* Mg3ZnS4 (magnesium zinc sulfide) in Pmn2_1, orthorhombic: r²SCAN computed smallest direct band-gap energy Eg,dir 3.77 eV
* Au2O(SeO3)2 in Pcca, orthorhombic, NM calculation: r²SCAN+rVV10 computed smallest direct band-gap energy Eg,dir 1.70 eV
* Sr4CaO5 (strontium calcium oxide) in R-3m, rhombohedral: r²SCAN computed smallest direct band-gap energy Eg,dir 3.95 eV
* YMoN3 (yttrium molybdenum nitride) in C2/c, monoclinic: HSE computed smallest direct band-gap energy Eg,dir 3.23 eV
* TlBi3Si6O18 in P3, trigonal, NM calculation: r²SCANh computed smallest direct band-gap energy Eg,dir 2.99 eV, mass density 5.64 g/cm³
* BaSrV4N8 (barium strontium vanadium nitride) in P-31m, trigonal: r²SCAN computed smallest direct band-gap energy Eg,dir 1.71 eV
* gallium antimonate in Cmmm, orthorhombic: LDA computed smallest direct band-gap energy Eg,dir 1.29 eV
* Ca2NdTaO6 in Pc: HSE (remark: 4f levels left out) computed smallest direct band-gap energy Eg,dir 6.07 eV